DFT results

V₂CrCo (P4/mmm) by r²SCAN => mass density 7.30 g cm⁻³
MgMn₂AsO₄ (C2/c) by r²SCAN+U => mass density 4.89 g cm⁻³
TaFe₄Au (F4̄3m) by r²SCAN => mass density 12.4 g cm⁻³
FeSn2Te2F2 (P-4m2) by r²SCAN => mass density 6.11 g cm⁻³